Computed values

With r²SCAN+rVV10, we obtain for AlN with dual cation substitution by Be (16.7%) and Ti (16.7%) in the layered-hexagonal (h-BN-type) phase, layers held planar (stress-free, one quasi-random Al32Be8Ti8N48 cell) a volume per cation of 19.36 Å³ and a lattice parameter ratio c/a of 1.290. With r²SCAN+rVV10, we obtain for wurtzite ZnO alloyed with Na and In at 25% and 25% of the cation sites, respectively (stress-free, one quasi-random Zn24Na12In12O48 cell) a volume per cation of 26.05 Å³, a lattice parameter ratio c/a of 1.452 and a mean internal coordinate u of 0.4152.